DFT results

compound, case, functional, remark, ²H quadrupole coupling C_Q (eQV_zz/h) [MHz], asymmetry parameter of the nuclear quadrupole interaction
reduced-density amorphous InGaZnO₄ (ρ = 4.75 g cm⁻³), "H atom (neighbours Ga at 1.69 Å (which has 3 O), In at 2.12 Å (5 O); nearest O at 2.64 and 2.79 Å) at an O vacancy holding two H (charge +2; as one H on metal and a hydroxyl; the missing O was bonded to 2 In, 1 Ga and 1 Zn; nearest metals Ga at 1.9 Å, In at 2.2 Å, In at 2.6 Å, Zn at 2.6 Å and Zn at 3.5 Å)", HSE06 on r²SCAN geometries, "such values missed their lab check, which had only other elements; a learned potential made the glass", 0.046, 0.52